With r²SCAN with HSE06 band edges, we obtain for Sm on Ti's site in TiO2-II [Pbcn] (in the growth that favours it most) a formation energy (EF = Eg/2) of 1.99 eV.